Calculated properties

| formula | symmetry | system | theory | remark | substitution energy [eV] |
|---|---|---|---|---|---|
| Y3NbRu4 | P4/mmm | Co substituting for Ru (8-fold site), 1 in 16 | PET-OMat-S (machine-learned potential) | - | 0.27 |
| zinc-blende HgSe | F-43m | Cu substituting for Hg, 1 in 16 | HSE06 | doubtful: it includes the strain energy of another functional's geometry | 0.74 |